Within r²SCAN+rVV10, one Na atom on free-standing pristine graphene (where it lands, in a periodic sheet of 72 atoms) is found to have a φ on the metal-atom side of 2.46 eV.

Within rev-vdW-DF2, ruthenium (10-15) substrate carrying an adsorbed layer of atomic aluminum (surface cell area 1.35 nm²) is found to have a surface work function at 11.8 adsorbates/nm² of 4.49 eV, a Δq_Bader per adsorbate (mean, negative for electron gain) at 11.8 nm⁻² of 0.93 e, a surface work function at 14.8 adsorbates/nm² of 4.53 eV, a Δq_Bader per adsorbate (mean, negative for electron gain) at 14.8 nm⁻² of 0.87 e, a surface work function at 17.7 adsorbates/nm² of 4.53 eV and a Δq_Bader per adsorbate (mean, negative for electron gain) at 17.7 nm⁻² of 0.75 e.